Calculated properties

| Crystal | Space group | System | Theory | Result |
|---|---|---|---|---|
| Co-Ni-Zn compound CoNi<sub>2</sub>Zn | P4/mmm | - | PBEsol | mean density of states in a window of roughly ±0.2 eV centred on E<sub>F</sub> 1.332 states/eV per atom; average band velocity magnitude at E<sub>F</sub> 1.989 10⁵ m/s; spin polarization near E<sub>F</sub> -75.15 %; modulus of rigidity (Hill average) 69.04 GPa; E<sub>VRH</sub> 185.2 GPa; C<sub>11</sub> 232.5 GPa |
| Ti4Ru3Al | Pmmm | - | TPSS | mean density of states in a window of roughly ±0.2 eV centred on E<sub>F</sub> 0.474 states/eV per atom |
| Ti-Mo-Al compound Ti<sub>3</sub>MoAl<sub>2</sub> | Cmmm | - | LDA | mean density of states in a window of roughly ±0.2 eV centred on E<sub>F</sub> 0.474 states/eV per atom |
| MoP<sub>2</sub> (molybdenum diphosphide) | C2/m | - | OFR2 | mean density of states in a window of roughly ±0.2 eV centred on E<sub>F</sub> 0.247 states/eV per atom |
| A15 V<sub>3</sub>Pt | Pm-3n | -3% uniaxial strain along [111] | r2SCAN | mean density of states in a window of roughly ±0.2 eV centred on E<sub>F</sub> 1.332 states/eV per atom; E(ε) − E(0) 9.319 meV/atom; uniaxial stress σ (positive in tension) -7.472 GPa |
| Pd-Co-Pt-Ni compound PdCo<sub>2</sub>Pt<sub>5</sub>Ni<sub>2</sub> | P2/m | - | r2SCAN | mean density of states in a window of roughly ±0.2 eV centred on E<sub>F</sub> 0.826 states/eV per atom; spin polarization near E<sub>F</sub> -51.12 %; modulus of rigidity (Hill average) 88.94 GPa; E<sub>VRH</sub> 235.5 GPa; largest local magnetic moment (spin contribution) 2.215 μB; Voigt-Reuss-Hill Poisson ratio ν<sub>VRH</sub> 0.324 |
| L10 AuCu | P4/mmm | - | PBEsol | mean density of states in a window of roughly ±0.2 eV centred on E<sub>F</sub> 0.278 states/eV per atom; average band velocity magnitude at E<sub>F</sub> 9.605 10⁵ m/s |
| Ni-Ag compound NiAg | Pmma | - | HISS | mean density of states in a window of roughly ±0.2 eV centred on E<sub>F</sub> 0.265 states/eV per atom; spin polarization near E<sub>F</sub> -9.91 %; largest local magnetic moment (spin contribution) 0.987 μB |
| Ta-Mn-In compound Ta<sub>2</sub>MnIn | P4/mmm | - | vdW-DF2 | mean density of states in a window of roughly ±0.2 eV centred on E<sub>F</sub> 0.730 states/eV per atom; C<sub>11</sub> 289.1 GPa; C<sub>12</sub> 70.92 GPa; C<sub>13</sub> 71.14 GPa; C<sub>33</sub> 194.8 GPa; Voigt-Reuss-Hill Poisson ratio ν<sub>VRH</sub> 0.319 |
| MnAl<sub>6</sub>Ge<sub>2</sub> (manganese aluminum germanide) | P-62m | on the lattice of MnAl6Sn2 | HSE06 | mean density of states in a window of roughly ±0.2 eV centred on E<sub>F</sub> 0.316 states/eV per atom; spin polarization near E<sub>F</sub> 0.18 %; largest local magnetic moment (spin contribution) 2.775 μB |
| α-elemental tin | Fd-3m | +1.5% shear strain between [001] and [110] | SCAN | mean density of states in a window of roughly ±0.2 eV centred on E<sub>F</sub> 0.075 states/eV per atom; E(ε) − E(0) 0.460 meV/atom; shear stress component 0.351 GPa |
| B2 titanium nickelide | - | - | r²SCAN+rVV10 | mean density of states in a window of roughly ±0.2 eV centred on E<sub>F</sub> 1.253 states/eV per atom; average band velocity magnitude at E<sub>F</sub> 3.623 10⁵ m/s |